With DFT (PBE), we obtain for Si2GeC (P-4m2) (remark: doubtful: the cell and its end members may not have kept one structure) a formation energy referenced to the F-43m phases of SiGe and SiC of 448.3 meV per atom.

Calculations on Si4Ge3C (P-43m) with DFT (PBEsol) (remark: doubtful: it includes the strain energy of another functional's geometry) yield a formation energy referenced to the F-43m phases of SiGe and SiC of 258.9 meV per atom.